MACE-MPA-0 (machine-learned potential) gives ScYN2 in I41/amd, No. 141 a bulk modulus B_0 of 187 GPa.
GGA-PBEsol gives Ga4Sn3Pb in I-42m, No. 121 (pressure: 0.5 GPa) a relative volume change of -0.925 %.